First-principles data

According to ωB97M-V//r²SCAN+rVV10, the reaction [C2H5O]* + Ru(tmm)(CO)3 → [C2H5O]Ru(tmm)(CO)2* + CO (Ru(tmm)(CO)3 = tricarbonyl(trimethylenemethane)ruthenium) at a full inhibitor layer of ethanol (bound by EtOH + OH* → C2H5O* + H2O; 4.1 per nm²) on amorphous TiO2 with 4.1 OH per nm² (1.46 nm² cell) (remark: not checked against measurements; one patch of a glass that a learned potential made; the separated products may be too high) has an overall reaction energy, separated reactants to separated products of 0.49 eV.

According to rev-vdW-DF2, the band of the N-H stretch of weakly hydrogen-bonded NH bonded to two Si (one mode per cell) at the reacting site after the step N-H* + SiMe3(NMe2) → N-SiMe3* + HNMe2 on Si(100)-(2×1), with one NH2 and one H on each dimer, and every NH2 on the same side of the row (1.2 nm² cell) (remark: not checked against measurements; the product may have lower forms) has an infrared band strength per cell for out-of-plane polarisation of 0.2 km/mol.

According to HSE06 on r²SCAN geometries, an In atom (bonded to 5 O; to 6 O without the defect; 2.64 Å from the defect) at an O vacancy holding two H (charge +2; as one H on metal and a hydroxyl; the missing O was bonded to 2 In and 2 Zn; nearest metals Zn at 1.9 Å, In at 2.2 Å, In at 2.2 Å, Zn at 2.6 Å and Zn at 3.5 Å) in amorphous indium gallium zinc oxide with an atomic ratio of In:Ga:Zn = 2:1:1 (remark: such values missed their lab check, which had only other elements; a learned potential made the glass) has a C_Q (e²qQ/h) of ¹¹⁵In of 300 MHz.

At the r²SCAN+rVV10 level, the reaction Ru(chd)(CO)3 → Ru(chd)(CO)2* + CO (Ru(chd)(CO)3 = tricarbonyl(1,3-cyclohexadiene)ruthenium) on amorphous Al$_{2}$O$_{3}$ with 7.2×10¹⁴ OH/cm² (1.11 nm² cell) (remark: one patch of a glass that a learned potential made; other bonds change too; the slab has a lower form) shows a Bader atomic charge of the O atom taking part in the reaction, at the transition state of -1.39 e, a Bader atomic charge of the Ru atom taking part in the reaction, at the transition state of 0.86 e and a Bader atomic charge of the C atom taking part in the reaction, at the transition state of 1.01 e.

According to HSE06 on r²SCAN geometries, a Zn atom (bonded to 4 O at 1.92 to 2.13 Å) in amorphous InGaZnO4 (cooled at 270 K/ps) (defect-free, quenched sample 3) (remark: such values missed their lab check; a learned potential made the glass) has a ⁶⁷Zn NQCC (C_Q) of 28.3 MHz.

At the r²SCAN on r²SCAN+rVV10 geometries level, Re-doped 2H-MoSe$_{2}$ (P63/mmc) with 3.12% of Mo sites substituted (5.0×10²⁰ cm⁻³) (bulk layered crystal, periodic array of neutral dopants, at the undoped r2SCAN+rVV10 lattice, no spin-orbit coupling) (remark: the same calculation in HSE06 missed its lab check) shows a rigid-band electron optical effective mass of the undoped host at equal carrier density of 0.668 m₀ and a rigid-band unscreened plasma energy of the pristine host at equal electron density of 1.02 eV.

According to PBEsol ΔSCF on r²SCAN+rVV10 geometries, a Si atom (bonded to 2 Ni and Al of the surface) of reacted SiI4 (split into Si (on Al and Ni) and 4 × I (on Al and Ni)) on pristine NiAl(110) (coverage 1.08 per nm²) (remark: not checked against measurements; other products may be lower) has a shift in Si 2p3/2 core ionisation energy (binding energy plus adsorbate-free surface work function) relative to silicon attached to 4 I in SiI$_{4}$ gas of -4.98 eV.

At the optB88-vdW//r²SCAN+rVV10 level, H2 adsorbed on hydroxylated monoclinic ZrO2(-111), with 4.5 bridging OH per nm², carrying the product of O-H* + Ru(tmm)(CO)3 → O-Ru(CO)3(tmm·H)* (1.33 nm² cell) (remark: not checked against measurements) shows an adsorption energy for molecular (undissociated) adsorption, negative if favourable of -0.15 eV.

According to r²SCAN ΔSCF on r²SCAN+rVV10 geometries, a surface Ru atom (bonded to 9 Ru, and to Ga of the adsorbate; level with the adsorbate-free surface's top heavy atom; one of 3 alike) beside reacted GaEt3 (split into C2H5Ga (on Ru) and 2 × C2H5 (on Ru)) on uncovered (0001) face of ruthenium (coverage 0.99 per nm²) (remark: its lab check passed, but had no case like this; other products may be lower) has a Ru 3d5/2 binding energy (referenced to the Fermi level, calibrated to one measured line) of 279.61 eV, a Ru 3d5/2 core-level shift with respect to the substrate line of -0.39 eV, an initial-state term of ΔE$_{B}$(Ru 3d5/2) relative to the substrate line of -0.35 eV and a final-state contribution to the Ru 3d5/2 core-level shift relative to the substrate peak of -0.04 eV.

At the PBEsol on HSE06 geometries level, a defect pair of a Ge atom occupying a Si lattice site and a P atom occupying a Si lattice site in alpha-quartz SiO$_{2}$ (charge 0, spin 1/2, about C1 symmetry, nucleus: Ge with 4 O at 1.78 to 2.12 Å, part of the defect and with the most spin) (remark: this charge is never the stable one; the isotropic part lacks core polarization) shows an isotropic ⁷³Ge hyperfine constant of -834 MHz and a uniaxial part (A∥ − A$_{iso}$)/2 of the Ge-73 hyperfine tensor of -13.1 MHz.

According to r²SCAN+rVV10, a Pca2_1 Hf$_{0.5}$Zr$_{0.5}$O$_{2}$ (010) slab in vacuum (5 cation layers) (polar axis c, Hf and Zr in alternate planes, bare) (remark: not checked against measurements) has a CN_eff (cation layer 1 from the higher-E$_{vac}$ side) of 4.7, a CN_eff (cation layer 2 from the higher-E$_{vac}$ side) of 6.9, a CN_eff (cation layer 3 from the higher-E$_{vac}$ side) of 6.9, a CN_eff (cation layer 4 from the higher-E$_{vac}$ side) of 6.8 and a CN_eff (cation layer 5 from the higher-E$_{vac}$ side) of 5.4.

At the HISS level, V_N near the Si$_{3}$N$_{4}$/GaN interface on the polar faces of GaN (5.3 Å into the amorphous Si3N4 from interface 2, the N face, (000-1), of GaN against Si3N4, total charge +2, reaction: H in the N vacancy → the vacancy + H on a nearby anion) (remark: one path at one site in one model; a route with other bond changes is lower; not checked against measurements) shows a ΔE‡ (forward) of 2.62 eV and a backward barrier of 2.17 eV.

At the LAK on r²SCAN geometries level, a Ga atom (bonded to 4 O; 3.30 Å from the defect) at an O vacancy holding two H (charge +2; as one H on metal and a hydroxyl; the missing O was bonded to 3 Ga; nearest metals Ga at 1.6 Å, Ga at 2.0 Å, Ga at 2.3 Å, Zn at 3.1 Å and Ga at 3.2 Å) in amorphous Ga-Zn oxide (Ga:Zn = 2:1) (remark: such values missed their lab check; a learned potential made the glass) shows a quadrupole interaction constant C_Q of the ⁷¹Ga nucleus of -17.4 MHz.

At the harmonic transition-state theory on optB88-vdW//rev-vdW-DF2 level, the reaction Mo(N(CH3)2)4* → Mo(N(CH3)2)3* + N(CH3)2* on Mo(110) precovered with 24.0 B per nm² (1.75 nm² cell) (remark: the same calculation in rev-vdW-DF2 missed its lab check on clean surfaces' barriers; the saddle has no imaginary mode on a rigid slab; the surface itself rearranges; the search may have missed a lower arrangement of the layer; may be too fast, as any rise to the separated fragments isn't counted) shows a base-10 logarithm of the forward reaction rate constant in s⁻¹ at 200 °C of 13.0, a base-10 logarithm of the forward reaction rate constant in s⁻¹ at 300 °C of 13.1, a base-10 logarithm of the forward reaction rate constant in s⁻¹ at 400 °C of 13.1 and a log10 of the reactive sticking coefficient at 300 °C of 0.0.

According to r²SCAN+rVV10, polar orthorhombic (Pca21) HfO2 with Y on 6.25% of the cation sites and compensating vacancies on 1.56% of the O sites, with the dopants filling adjacent cation planes in turn, normal to the polar phase's c axis (stress-free, Hf30Y2O63 cell) has a Z*(Y), mean of 3.91 e, a Z*(Hf), mean of 5.18 e and a Z*(O), mean of -2.59 e.

At the rev-vdW-DF2//r²SCAN+rVV10 level, the removal of one surface atom as SiF4(g) on rearranged bare (0001) surface of β-Si$_{3}$N$_{4}$ after fluorine replaces 5.3 nitrogen atoms per square nanometer in a ratio of 3 F to one N (1.50 nm² cell) (remark: not checked against measurements; a rebuilt layer, which a real surface needn't reach; an upper bound) shows a ΔE$_{removal}$ at the most favorable site found, with any ligands drawn from the surface of 1.43 eV.

At the LAK ΔSCF on r²SCAN geometries level, a Zn atom (neighbours O at 1.92, 2.05 and 2.05 Å; H at 1.66 Å; nearest metal Zn at 2.72 Å; 1.66 Å from the defect) at an O vacancy holding one H (charge -1; as H on metal; the missing O was bonded to 1 In and 3 Zn; nearest metals Zn at 1.8 Å, Zn at 2.2 Å, In at 2.3 Å, Zn at 2.5 Å and Zn at 3.1 Å) in amorphous In-Zn oxide (In:Zn = 1:5) (remark: not checked against measurements; a learned potential made the glass; it may ionize in a larger cell; metals trap two of the electrons, and in HSE06 such forms are almost never as stable as charge +1; without the cell's charged background, about 0.2 eV higher per unit of positive charge) shows a Zn 2p core-level binding energy shift relative to the Zn average in the defect-free film of 0.36 eV.

According to r²SCAN, an O atom (bonded to 1 In and 2 Ga; 3.01 Å from the defect) at an O vacancy holding one H (charge +1; as H on metal; the missing O was bonded to 3 In and 1 Ga; nearest metals Ga at 1.9 Å, In at 2.2 Å, In at 2.5 Å, In at 2.8 Å and In at 3.2 Å) in amorphous indium-gallium oxide (1:1 In:Ga) (remark: such values missed their lab check; a learned potential made the glass) has an oxygen-17 quadrupolar coupling C_Q of 5.22 MHz and a quadrupolar asymmetry of 0.72.

At the CCSD(T)//ωB97X-D3(BJ) level, the reaction of AlCl₃ with SiH₄ to form Al(SiH₃)Cl₂ and HCl in the gas phase (remark: not checked against measurements) shows a Δ‡H at 298 K (singlet PES, referenced to separated reactants) of 167.7 kJ/mol.

At the r²SCAN level, an O vacancy near the interface of amorphous HfO2 on amorphous InGaZnO4 (4.1 Å into the amorphous InGaZnO4 from interface 2, at a site bonded to 1 Ga + 3 In) (remark: one site in one model; one charge is only metastable; the glass itself may hold the carrier; the defect moves or rebonds away from this site; a nearby site is lower; a lower state of another sort isn't counted; a lower structure may be missing; the same calculation in HSE06 missed its lab check) shows a thermodynamic transition level ε(+2/+1) relative to the valence band maximum of amorphous InGaZnO$_{4}$ of 1.68 eV and a thermodynamic transition level ε(+2/0) relative to the valence band maximum of amorphous InGaZnO$_{4}$ of 1.67 eV.

According to rev-vdW-DF2, the band of the Si-H stretch of SiH bonded to Ge (mixed with the Ge-H stretch of GeH bonded to three Ge; one mode per cell) at the reacting site after the step SiH3* → SiH* + H2(g) (at two bonded surface atoms (Ge-SiH3 and Ge-H)) on otherwise H-terminated Ge(110) (1.4 nm² cell) (remark: the product may have lower forms) has a wave number (harmonic) of 1986 cm^-1.

At the PBE0-D3(BJ)//ωB97X-D3(BJ) level, the reactant complex of the gas-phase protolysis AlF3 + (CH3)2NNH2 → Al(CH3N(CH3)NH)F2 + HF (singlet) (remark: not checked against measurements) shows an enthalpy relative to the separated reactants at 298 K of -182.9 kJ/mol.

At the r²SCAN+rVV10 level, wurtzite AlN with La on 8.33% of the cation sites (stress-free, one quasi-random Al44La4N48 cell, single domain) (remark: not checked against measurements) shows a piezoelectric tensor element e33 of 1.50 C m⁻², a piezoelectric tensor element e31 of -0.59 C m⁻², a piezoelectric tensor element e15 of -0.44 C m⁻² and an e$_{31}$,eff of a substrate-clamped thin film of -1.07 C m⁻².

At the HSE06 on r²SCAN geometries level, a Zn atom (bonded to 4 O; 3.39 Å from the defect) at interstitial H (charge -1; as H on metal; nearest metals In at 1.8 Å, In at 2.1 Å, In at 2.7 Å, Zn at 3.1 Å and Zn at 3.4 Å) in amorphous In-Zn oxide (In:Zn = 2:1) (remark: such values missed their lab check; a learned potential made the glass; usually not the lowest form at this charge) shows a ⁶⁷Zn NQCC (C_Q) of 22.1 MHz.